pristine Ru(0001), band of the C-H stretch of CH3 bonded to Ru and Si (the higher in wavenumber of 2 such; 2 modes per cell) at the reacting site before the step SiMe3* → SiMe2* + Me* (earlier: SiMe3(NMe2) dissociates at its bond to NMe2), 1.0 nm² per periodic cell
functional: r²SCAN+rVV10
remark: such values missed their lab check in r2SCAN+rVV10
ω$_{harm}$ (intensity-weighted mean): 3022 cm-1
anharmonic frequency (Morse estimate): 2861 cm-1
harmonic band position after H → D exchange: 2192 cm-1

o-Hf$_{0.5}$Zr$_{0.5}$O$_{2}$(100)/a-SiO$_{2}$ heterostructure, Si atom (bonded to 4 O at 1.59 to 1.63 Å; 7.3 Å from the defect's centre; 0.6 Å into the amorphous SiO2 from the interface) at interstitial H (charge +1; 2.1 Å into the amorphous SiO2 from the interface) in a stack
functional: r²SCAN ΔSCF on HSE06 geometries
remark: atoms' shifts narrowly missed their lab check; one small model of the interface; the alloy is an ordered stand-in; the frozen core made Si's shifts 12% too large in test molecules
ΔBE(Si 2p) vs. the interior mean of defect-free amorphous SiO$_{2}$: -0.59 eV